* SrPb2C3O9 (space group C2): MACE-MPA-0 (machine-learned potential) (remark: doubtful: the cell and its end members may not have kept one structure) mixing enthalpy with respect to R32 PbCO3 and R32 SrCO3 0.261 meV per atom